Formula, Symmetry, Case, Theory, Remark, Result
Sr3Nb2S7, C2/m, external pressure of 1 GPa, r2SCAN+rVV10, doubtful, electronic DOS in a window of about ±0.4 eV centered on the Fermi energy 0.260 states/eV per atom
InAlSb2, P-4m2, +2.4% uniaxial deformation along [001], r2SCAN meta-GGA, without LO-TO splitting, top zone-centre optical mode 312 cm^-1
MgCdS2, R-3m, "biaxial ε_∥ = -1.5%, (0001) plane", DFT (PBE), -, "lowest Γ-point phonon frequency excluding acoustic modes (imaginary reported as negative) 110.2 cm^-1; relative permittivity ε_r (electronic contribution, averaged over directions) 6.867; long-wavelength index of refraction (isotropic average) 2.620"
B6P5N, Cm, -, DFT-LDA, -, hole effective mass m_h* harmonically averaged over directions 0.320 m_0
InAlO3, Cm, -1.5% uniaxial deformation along [001], r2SCAN meta-GGA, -, CBM effective mass 0.29 m_0
Ga2AlAs3, Imm2, -, DFT (PBEsol), without LO-TO splitting, top zone-centre optical mode 356 cm^-1
AlAg, R-3m, using the AlCu cell parameters, DFT (PBE), -, electronic DOS in a window of about ±0.2 eV centered on the Fermi energy 0.303 states/eV per atom; average Fermi velocity 8.405 10⁵ m/s
TaTiSi4, Amm2, -, AM05, doubtful: it includes the strain energy of another functional's geometry, enthalpy of formation -0.56 eV/atom